Simulation summary

Within LAK on r²SCAN geometries, an O atom (bonded to 1 In and 2 Ga; 2.75 Å from the defect) at an O vacancy (charge 0; the missing O was bonded to 2 In and 2 Ga; nearest metals Ga at 1.5 Å, In at 1.9 Å, In at 2.3 Å, Ga at 2.5 Å and Ga at 3.4 Å) in In-Ga-O in the amorphous phase (In:Ga at. ratio 1:2) (remark: such values missed their lab check; a learned potential made the glass) is found to have a quadrupole coupling C_Q of ¹⁷O of 5.27 MHz.
Within HSE06 (partly with r²SCAN force constants) + T-matrix, lanthanum replacing aluminum (LaAl) in wurtzite aluminum nitride (electrically neutral) (remark: not checked against measurements; from a small supercell, whose images affect the defect strongly) is found to have a resonant phonon-scattering frequency of 2.7 THz.
Within PBEsol on r²SCAN geometries, copper hopping between interstitial positions in hafnium diboride (HfB₂) [#191] (remark: not checked against measurements) is found to have a migration barrier (within the (001) plane) of 2.44 eV, a migration barrier (in all three dimensions) of 2.68 eV, an energy of the true interstitial above the lowest form, where it takes a host atom's site of 2.09 eV and a migration barrier as a true interstitial, never resting on a host atom's site of 0.36 eV.
Within transition-state theory on HSE06-D3(BJ)//r²SCAN+rVV10, the reaction Al (adatom) + Ga (top layer) → Al (top layer) + Ga (adatom) (an adatom's exchange into the top layer) on clean (110) surface of GaAs (surface cell area 1.35 nm²) (remark: not checked against measurements) is found to have a log10 of the rate constant of crossing the barrier in s⁻¹ (400 °C) of 6.3, a log10 of the rate constant of crossing the barrier in s⁻¹ (550 °C) of 7.5 and a log10 of the rate constant of crossing the barrier in s⁻¹ (700 °C) of 8.4.
Ir lattice sites left vacant at random in iridium monosilicide (IrSi) [#62] (3.0 defects per 100 lattice sites, i.e. 6% of the Ir sublattice) was studied in PBEsol (remark: part may come from the host's own distortion), where its root-mean-square displacement of the atoms from their lattice sites equals 0.12 Å and its largest principal strain against the perfect crystal at equal volume (in any cell, uncertain by up to 2 points) equals 0.5 %.
Within LDA on r²SCAN+rVV10 geometries, the 180° domain wall on (11-20) in wurtzite Al0.875Sc0.125N (the armchair inversion boundary, one random arrangement of 240 sites) (remark: not checked against measurements) is found to have a wall energy of 267 mJ/m² and a mean barrier for the wall to move one step, held flat of 256 mJ/m².
Within r²SCAN-D4//ωB97X-D3(BJ), gaseous P(SiH3)2 (name: bis(silyl)phosphorus) (remark: not checked against measurements) is found to have a vertical ionization energy of 9.25 eV, an adiabatic ionization energy (the cation is rearranged) of 7.48 eV, a vertical electron affinity of 2.00 eV, an adiabatic electron affinity of 2.29 eV and an anion vertical detachment energy of 2.49 eV.
V_O + S near the interface of a-Al₂O₃ on a-InGa₃Zn₂O₈ (0.3 Å deep in a-InGa₃Zn₂O₈, measured from interface 1) was studied in HSE06 (remark: one site in one model; a metastable level; includes a wider rearrangement of the stack; an unsure charge correction; this method missed its lab check), where its transition level above valence band of amorphous InGa3Zn2O8 (+3/+2) equals 1.14 eV.
Within HSE06 on r²SCAN geometries, an O atom (neighbours In at 2.14 Å (which has 5 O), In at 2.17 Å (5 O), In at 2.22 Å (5 O), In at 2.31 Å (6 O); 2.76 Å from the defect) at an O vacancy holding one H (charge +1; as H on metal; the missing O was bonded to 2 In and 1 Ga; nearest metals Ga at 2.0 Å, In at 2.4 Å, In at 2.7 Å, In at 3.1 Å and In at 3.3 Å) in amorphous InGaZnO_x (In/Ga/Zn molar ratio 10/1/1) (remark: such values missed their lab check; a learned potential made the glass; the sign means little, as η is near 1) is found to have a quadrupole coupling C_Q of ¹⁷O of 2.92 MHz and a field-gradient asymmetry η of 0.89.
Within PBE0-D3(BJ)//ωB97X-D3(BJ), the gas-phase dissociative ionization e⁻ + GaMeCl2 → GaCl2⁺ + CH3 + 2 e⁻ (remark: not checked against measurements) is found to have a thermochemical threshold energy at 0 K of 11.29 eV.
An O atom (bonded to 3 Hf at 2.00 to 2.21 Å; 0.3 Å from the defect's centre; 4.3 Å into the amorphous HfO2 from the interface) at an O vacancy (charge +2; 4.4 Å into the amorphous HfO2 from the interface) in a stack of amorphous HfO2 on amorphous In3GaZn2O8 was studied in PBEsol ΔSCF on HSE06 geometries (remark: atoms' shifts narrowly missed their lab check; one small model of the interface; includes a wider rearrangement of the stack; atoms move off their sites; the defect has rebonded away from its first site), where its core-level O 1s binding-energy shift (relative to the same atom without the defect) equals 0.40 eV, its initial-state part of the O 1s shift (relative to the same atom without the defect) equals 0.46 eV and its final-state (screening) part of the O 1s shift (relative to the same atom without the defect) equals -0.06 eV.
Arsenic replacing oxygen (AsO) in monoclinic gallium oxide (oxygen site having 3 gallium neighbours, mean distance 1.91 Å, excess of spin-up over spin-down worth 0 μB at charge +3 and 1 μB at charge +2, charge +3 relaxed to a metastable form) was studied in HISS (remark: it has rearranged away from the named sites; one charge is never the lowest (negative U); this method missed its lab check), where its transition level above valence band (+3/+2) equals 3.18 eV and its transition level below conduction band (+3/+2) equals 2.21 eV.